Re_W in free-standing monolayer WSi2N4; HSE06 hybrid DFT (remark: depends on the cell's size; a hybrid suits the metal reservoir poorly; not checked against measurements); ΔHf(q = 0) vs hcp Re and bcc W 2.62 eV
β-N4Si3 in P63/m, No. 176, arsenic-for-nitrogen substitution (As_N), 3-coordinate N site, mean N–Si bond length 1.74 Å, spin-only moments 1 μB (charge -1) and 0 μB (charge -2), charge -1 in a higher-lying local minimum; HISS (remark: one charge is never the lowest (negative U); this method missed its lab check); (-1/-2) double acceptor level above the valence band 4.23 eV; (-1/-2) double acceptor level below the conduction band 2.40 eV
the gas-phase dissociative ionization e⁻ + MeOCH2CH2OMe → CH3OCHCH2OCH3 + H⁺ + 2 e⁻, parent molecule: 1,2-dimethoxyethane; B2GP-PLYP-D3(BJ)//ωB97X-D3(BJ) (remark: this method's mean absolute error is over its lab check's limit); thermochemical threshold at 0 K 17.49 eV
TiO2 crystallized in the anatase phase, film orientation: (100), biaxial strain: +3%, space group: Imma, No. 74; HSE06 on r2SCAN+rVV10 geometries (remark: not checked against measurements); calculated band-gap energy 3.75 eV